Simulation summary

r²SCAN+SOC run on Pd4CuAl3 (P4/mmm), (110) surface, 4.3 Å film finished: E_vac − EF = 4.71 eV
r2SCAN meta-GGA run on MnCuGa (P6_3/mmc), (11-20)-oriented surface, 8.2 Å thin film finished: E_vac − EF = 4.68 eV
r²SCAN+D3(BJ) run on Hf3Te2 (I4/mmm), ultrathin sheet, 1-layer finished: E_vac − EF = 4.02 eV
r2SCAN meta-GGA run on RhNi3 (P6_3/mmc), (10-10)-oriented surface, 8.8 Å thin film finished: E_vac − EF = 4.79 eV
DFT (PBEsol) run on Ta5NbW6 (Immm), (001)-oriented surface, 6.8 Å thin film finished: E_vac − EF = 4.87 eV
DFT (PBEsol) run on CoGe2, slab cut parallel to the (100) plane, ca. 7 Å thick, outermost cobalt exchanged for platinum finished: E_vac − EF = 4.78 eV
DFT (PBEsol) run on La3Rh2In3 (P-62m), (10-10)-oriented surface, 6.6 Å thin film finished: E_vac − EF = 3.13 eV
vdW-DF2 run on NbO, slab cut parallel to the (110) plane, ca. 10 Å thick, outermost niobium exchanged for tungsten finished: E_vac − EF = 4.11 eV
vdW-DF3-opt2 run on BSi2P (I-42d), (110) surface, 12.3 Å film finished: E_vac − EF = 4.97 eV
r²SCAN+rVV10 run on Cu7Zn2Ga2 (Imm2), (010)-oriented surface, 16.2 Å thin film finished: E_vac − EF = 4.48 eV
DFT (PBEsol) run on Ge2PtSe2Te2, antimony on the germanium site in a sheet, sublattice concentration 1/10 (remark: doubtful) finished: E_vac − EF = 4.82 eV
PBEsol+SOC run on Ti3Mo2, (0001) film, about 9 Å thick ({111} on the underlying cubic axes), with V for the outermost Ti finished: E_vac − EF = 4.24 eV
r²SCAN+rVV10 run on Ir3Pt (R-3m), (11-20)-oriented surface, 8.2 Å thin film finished: E_vac − EF = 5.14 eV
DFT-LDA run on FeAs4 (C2/m), (110)-oriented surface, 10.5 Å thin film finished: E_vac − EF = 4.96 eV
HSE06 hybrid DFT run on Ca3YZr2N6, (010) film, about 10 Å thick ({11-20} on the underlying hexagonal axes) finished: E_vac − EF = 4.05 eV
HSE06 hybrid DFT run on MgHfZrAg, (110) film, about 9 Å thick finished: E_vac − EF = 3.78 eV
MS-B86bl run on Hf3RhAu2Al3 (P-62m), (10-10)-oriented surface, 17.3 Å thin film finished: E_vac − EF = 3.52 eV
HSE06 hybrid DFT run on Li2NbF6 (P-31m), (10-10)-oriented surface, 17.1 Å thin film (remark: doubtful: a missing or small moment may come from starting with too little spin, or none) finished: E_vac − EF = 3.09 eV
DFT (PBEsol) run on Mo2IrCo (P4/mmm), (110)-oriented surface, 5.7 Å thin film finished: E_vac − EF = 4.61 eV
HSE06 hybrid DFT run on Sr2PdAl (R3m), (11-20)-oriented surface, 8.7 Å thin film finished: E_vac − EF = 2.91 eV
DFT (PBEsol) run on ordered W0.1Mo0.9 (P4/mmm), (110)-oriented surface, 8.9 Å thin film finished: E_vac − EF = 4.69 eV
DFT (PBEsol) run on Pd3Ge (Pnma), (010)-oriented surface, 7.8 Å thin film finished: E_vac − EF = 4.63 eV
SOGGA run on ScTiPd2 (P4/mmm), (110)-oriented surface, 4.5 Å thin film finished: E_vac − EF = 3.68 eV
vdW-DF3-opt1 run on In6Ga2Bi (C2/m), (100) surface, 9.6 Å film finished: E_vac − EF = 4.09 eV
DFT (PBEsol) run on CuZnTe2 (P3m1), (11-20)-oriented surface, 4.1 Å thin film finished: E_vac − EF = 5.28 eV
rVV10 run on V2Pt3Se5Te5 (Cm), ultrathin sheet, 2 layers thick (remark: doubtful) finished: E_vac − EF = 4.86 eV
optB88-vdW run on Ca5Ga (P4/mmm), (110)-oriented surface, 10.6 Å thin film finished: E_vac − EF = 1.93 eV
BEEF-vdW run on Nb4VGa3 (I4/mcm), (101) surface, 11.1 Å film finished: E_vac − EF = 4.15 eV
GAM run on ScHfAu4, (010) film, about 9 Å thick ({100} on the underlying tetragonal axes), with Pt for the outermost Au finished: E_vac − EF = 4.01 eV
r2SCAN meta-GGA run on LaGaAl3 (I4mm), (100) surface, 4.3 Å film finished: E_vac − EF = 4.15 eV
DFT (PBEsol) run on BaHfAs2 (P63/mmc), (11-20) surface, 10.0 Å film finished: E_vac − EF = 3.44 eV
r2SCAN meta-GGA run on Mn5Ga6 (Immm), (001)-oriented surface, 11.8 Å thin film finished: E_vac − EF = 4.38 eV